Calculated properties

crystal; theory; VBO (film relative to the substrate) [eV]; CBO (film relative to the substrate) [eV]
P63mc MgTe(10-10) on P42/mnm SnO2(100); r2SCAN+rVV10 with HSE06 band edges; 2.83; 3.09